V5Mo3 (P4/mmm) was studied in optB86b-vdW, where its D(E) averaged from about 0.2 eV below to about 0.2 eV above E_F equals 1.041 states/eV per atom.